Simulation summary

According to SevenNet-l3i5 (machine-learned potential), AgAuPdLa (R3m) has a Voigt–Reuss–Hill shear modulus of 18.79 GPa, a Young's modulus (Voigt–Reuss–Hill average) of 52.41 GPa, a single-crystal elastic constant C11 of 124.9 GPa, a single-crystal elastic constant C12 of 79.39 GPa, a single-crystal elastic constant C13 of 66.47 GPa and a single-crystal elastic constant C33 of 89.88 GPa.

According to DFT (PBEsol), NaCaP (F-43m) has a Voigt–Reuss–Hill shear modulus of 24.81 GPa, a Young's modulus (Voigt–Reuss–Hill average) of 61.62 GPa, a single-crystal elastic constant C11 of 79.06 GPa, a single-crystal elastic constant C12 of 20.11 GPa and a single-crystal elastic constant C44 of 22.11 GPa.

According to DFT (PBEsol), PtCuW2 (P4/mmm) has a Voigt–Reuss–Hill shear modulus of 100.1 GPa, a Young's modulus (Voigt–Reuss–Hill average) of 268.7 GPa, a single-crystal elastic constant C11 of 345.6 GPa, a single-crystal elastic constant C12 of 283.8 GPa, a single-crystal elastic constant C13 of 222.8 GPa and a single-crystal elastic constant C33 of 394.6 GPa.

According to MACE-MPA-0 (machine-learned potential), PtRbO6I (P312) has a Voigt–Reuss–Hill shear modulus of 20.34 GPa, a Young's modulus (Voigt–Reuss–Hill average) of 52.95 GPa, a single-crystal elastic constant C11 of 118.2 GPa, a single-crystal elastic constant C12 of 48.24 GPa, a single-crystal elastic constant C13 of 25.62 GPa and a single-crystal elastic constant C33 of 38.70 GPa.

At the PET-OMat-S (machine-learned potential) level, pseudobrookite TiSc2O5 shows a Voigt–Reuss–Hill shear modulus of 65.62 GPa, a Young's modulus (Voigt–Reuss–Hill average) of 173.1 GPa, an isotropic Poisson ratio (VRH) of 0.319, a longitudinal sound velocity vl (polycrystalline) of 8.363 km/s, a transverse wave speed cT in a polycrystalline solid of 4.311 km/s and a θD^el of 614.3 K.

According to DFT (PBEsol), SnAg2STe2 (Cmc21) has a Voigt–Reuss–Hill shear modulus of 12.95 GPa, a Young's modulus (Voigt–Reuss–Hill average) of 35.67 GPa, a highest Gamma-point phonon wavenumber of the calculated cell of 272.6 1/cm, an isotropic Poisson ratio (VRH) of 0.377, a longitudinal sound velocity vl (polycrystalline) of 3.329 km/s and a transverse wave speed cT in a polycrystalline solid of 1.480 km/s.

According to DFT (PBEsol), ZnMg3Se2Te2 (Amm2) has a Voigt–Reuss–Hill shear modulus of 14.95 GPa, a Young's modulus (Voigt–Reuss–Hill average) of 40.29 GPa, an isotropic Poisson ratio (VRH) of 0.348, a longitudinal sound velocity vl (polycrystalline) of 3.987 km/s and a transverse wave speed cT in a polycrystalline solid of 1.926 km/s.

At the DFT (PBEsol) level, ilmenite SnCdO3 (R-3) shows a Voigt–Reuss–Hill shear modulus of 45.42 GPa, a Young's modulus (Voigt–Reuss–Hill average) of 123.3 GPa, a single-crystal elastic constant C11 of 259.5 GPa, a single-crystal elastic constant C12 of 138.0 GPa, a single-crystal elastic constant C13 of 95.24 GPa and a single-crystal elastic constant C33 of 171.6 GPa.

At the SevenNet-0 (machine-learned potential) level, RbYIn2I6 (R3) shows a Voigt–Reuss–Hill shear modulus of 1.80 GPa, a Young's modulus (Voigt–Reuss–Hill average) of 5.10 GPa, a single-crystal elastic constant C11 of 15.45 GPa, a single-crystal elastic constant C12 of 12.65 GPa, a single-crystal elastic constant C13 of 8.46 GPa and a single-crystal elastic constant C33 of 8.92 GPa.

At the PET-MAD-S 1.6 (machine-learned potential) level, CdKI2Br (P4/mmm) shows a Voigt–Reuss–Hill shear modulus of 10.92 GPa, a Young's modulus (Voigt–Reuss–Hill average) of 28.31 GPa, a single-crystal elastic constant C11 of 40.46 GPa, a single-crystal elastic constant C12 of 14.12 GPa, a single-crystal elastic constant C13 of 13.46 GPa and a single-crystal elastic constant C33 of 45.70 GPa.

At the PET-OMat-S (machine-learned potential) level, ZnRhSr (Imma) shows a Voigt–Reuss–Hill shear modulus of 26.00 GPa, a Young's modulus (Voigt–Reuss–Hill average) of 68.99 GPa, an isotropic Poisson ratio (VRH) of 0.326, a longitudinal sound velocity vl (polycrystalline) of 3.810 km/s, a transverse wave speed cT in a polycrystalline solid of 1.934 km/s and a θD^el of 236.3 K.

At the SevenNet-0+D3(BJ) (machine-learned potential) level, GaCuBeTe3 (Cm) shows a Voigt–Reuss–Hill shear modulus of 13.20 GPa, a Young's modulus (Voigt–Reuss–Hill average) of 36.70 GPa, an isotropic Poisson ratio (VRH) of 0.390, a longitudinal sound velocity vl (polycrystalline) of 3.556 km/s, a transverse wave speed cT in a polycrystalline solid of 1.508 km/s and a θD^el of 173.5 K.

At the PET-OMAD-S (machine-learned potential) level, In4NAs2P (R3m) shows a Voigt–Reuss–Hill shear modulus of 26.43 GPa, a Young's modulus (Voigt–Reuss–Hill average) of 69.90 GPa, a single-crystal elastic constant C11 of 103.4 GPa, a single-crystal elastic constant C12 of 46.35 GPa, a single-crystal elastic constant C13 of 41.13 GPa and a single-crystal elastic constant C33 of 128.6 GPa.

According to MACE-MPA-0 (machine-learned potential), SrAgO2 (Cmmm) has a Voigt–Reuss–Hill shear modulus of 37.49 GPa, a Young's modulus (Voigt–Reuss–Hill average) of 97.06 GPa, an isotropic Poisson ratio (VRH) of 0.294, a longitudinal sound velocity vl (polycrystalline) of 4.667 km/s, a transverse wave speed cT in a polycrystalline solid of 2.519 km/s and a θD^el of 332.3 K.

According to SevenNet-l3i5+D3(BJ) (machine-learned potential), Bi4Se3STe2 (Pm) has a Voigt–Reuss–Hill shear modulus of 13.33 GPa, a Young's modulus (Voigt–Reuss–Hill average) of 34.40 GPa, a highest Gamma-point phonon wavenumber of the calculated cell of 211.9 1/cm, a mixing energy relative to Bi2Se2Te and Bi2S2Te in the R-3m structure of 1.062 meV/atom and an isotropic Poisson ratio (VRH) of 0.290.

According to PET-MAD-S 1.6+D3(BJ) (machine-learned potential), LaFClI (R3m) has a Voigt–Reuss–Hill shear modulus of 13.90 GPa, a Young's modulus (Voigt–Reuss–Hill average) of 35.55 GPa, a single-crystal elastic constant C11 of 90.82 GPa, a single-crystal elastic constant C12 of 40.73 GPa, a single-crystal elastic constant C13 of 6.37 GPa and a single-crystal elastic constant C33 of 22.46 GPa.

At the PET-OMAD-S (machine-learned potential) level, ZnCd2S2Te (P3m1) shows a Voigt–Reuss–Hill shear modulus of 17.75 GPa, a Young's modulus (Voigt–Reuss–Hill average) of 47.96 GPa, a single-crystal elastic constant C11 of 77.01 GPa, a single-crystal elastic constant C12 of 39.20 GPa, a single-crystal elastic constant C13 of 37.83 GPa and a single-crystal elastic constant C33 of 101.6 GPa.

At the MACE-MPA-0 (machine-learned potential) level, Au6As2O6SeS (R3) shows a Voigt–Reuss–Hill shear modulus of 6.80 GPa, a Young's modulus (Voigt–Reuss–Hill average) of 18.82 GPa, a single-crystal elastic constant C11 of 40.93 GPa, a single-crystal elastic constant C12 of 27.40 GPa, a single-crystal elastic constant C13 of 18.76 GPa and a single-crystal elastic constant C33 of 34.09 GPa.

According to r2SCAN meta-GGA, Ga2STe2 (Imm2) has a Voigt–Reuss–Hill shear modulus of 18.68 GPa, a Young's modulus (Voigt–Reuss–Hill average) of 45.24 GPa, an isotropic Poisson ratio (VRH) of 0.211, a longitudinal sound velocity vl (polycrystalline) of 3.240 km/s and a transverse wave speed cT in a polycrystalline solid of 1.961 km/s.

According to MACE-MPA-0 (machine-learned potential), HgZn3S2Se2 (Cmm2) has a Voigt–Reuss–Hill shear modulus of 23.20 GPa, a Young's modulus (Voigt–Reuss–Hill average) of 61.25 GPa, an isotropic Poisson ratio (VRH) of 0.320, a longitudinal sound velocity vl (polycrystalline) of 4.008 km/s, a transverse wave speed cT in a polycrystalline solid of 2.062 km/s and a θD^el of 239.9 K.

At the Hartree-Fock level, CdMgSi2Sb2As2 (C2) shows a Voigt–Reuss–Hill shear modulus of 37.45 GPa, a Young's modulus (Voigt–Reuss–Hill average) of 92.84 GPa, a highest Gamma-point phonon wavenumber of the calculated cell of 401.4 1/cm, a mixing energy relative to MgCdSi2As4 and MgCdSi2Sb4 in the I-4 structure of 33.10 meV/atom, an isotropic Poisson ratio (VRH) of 0.240 and a longitudinal sound velocity vl (polycrystalline) of 5.021 km/s.

At the PET-MAD-S 1.6 (machine-learned potential) level, Au4HfSc (P4/mmm) shows a Voigt–Reuss–Hill shear modulus of 42.85 GPa, a Young's modulus (Voigt–Reuss–Hill average) of 115.9 GPa, a single-crystal elastic constant C11 of 150.6 GPa, a single-crystal elastic constant C12 of 126.0 GPa, a single-crystal elastic constant C13 of 99.60 GPa and a single-crystal elastic constant C33 of 236.2 GPa.

At the MACE-MPA-0 (machine-learned potential) level, Ni6In5Sn (R32) shows a Voigt–Reuss–Hill shear modulus of 24.35 GPa, a Young's modulus (Voigt–Reuss–Hill average) of 66.68 GPa, a highest Gamma-point phonon wavenumber of the calculated cell of 200.6 1/cm, a mixing energy relative to NiSn and NiIn in the P63/mmc structure of -1.100 meV/atom, an isotropic Poisson ratio (VRH) of 0.369 and a longitudinal sound velocity vl (polycrystalline) of 3.826 km/s.

At the DFT (PBEsol) level, Ca4AsSe2Cl (I4/mmm) shows a Voigt–Reuss–Hill shear modulus of 30.83 GPa, a Young's modulus (Voigt–Reuss–Hill average) of 75.63 GPa, a single-crystal elastic constant C11 of 114.0 GPa, a single-crystal elastic constant C12 of 17.75 GPa and a single-crystal elastic constant C13 of 17.83 GPa.